bare α-Al2O3(0001), Zr atom (bonded to 4 N, and to 3 O of the surface) of intact adsorbed Zr(NMe2)4, coverage 0.73 per nm² | r2SCAN+rVV10 | Zr-N bond length (min): 2.11 Å | longest Zr–N bond length: 2.35 Å | shortest adsorbate–surface Zr–O distance: 2.37 Å | maximum Zr–O bond distance to the substrate: 2.40 Å | z − z(top heavy atom of the adsorbate-free surface): 1.8 Å
bare Si(100), with buckled dimers (p(2×2)), Zr atom (bonded to 4 N, and to 2 Si of the surface) of intact adsorbed Zr(NMe2)4, coverage 0.85 per nm² | r2SCAN+rVV10 | Zr-N bond length (min): 2.07 Å | longest Zr–N bond length: 2.38 Å | shortest adsorbate–surface Zr–Si distance: 3.03 Å | maximum Zr–Si bond distance to the substrate: 3.04 Å | z − z(top heavy atom of the adsorbate-free surface): 2.0 Å